ErPdAs2 [P4/nmm], on the lattice of UPdAs2
functional: GGA-PBEsol
DOS within ~0.2 eV of EF: 2.261 states/eV per atom
electron spin polarization in an energy window around EF: -71.10 %
largest on-site spin moment: 2.548 μ_B